Task: estimate the LC-ωPBE-D3(BJ)/SMD//B3LYP-D4 result for the aqueous reaction Si(NH2)3-N(SiH3)2 + HF + H3PO4 (Si–N cleavage, silicon nitride cluster model) (explicit solvation by 3 extra waters, 1 molar etchant in preassociated form, associative channel) (remark: this method missed its lab check; in ωB97M-V/SMD it lies below a neighboring minimum, so is no barrier from that side).
Answer: Gibbs energy of the sixth transition state relative to the separated reactants (H transfer, 25 °C) -85.6 kJ/mol

Task: estimate the ωB97M-V/SMD//B3LYP-D4 result for the aqueous cleavage of the Ge-O bond of Ge(OH)3-OGe(OH)3 (a cluster model of GeO2) by oxalic acid (3 further explicit waters, etchant at 1 mol/L, associative path) (remark: this method missed its lab check; the vibrations don't confirm a saddle).
Answer: Gibbs energy of the sixth transition state relative to the separated reactants (Ge-O breaks, 25 °C) 31.8 kJ/mol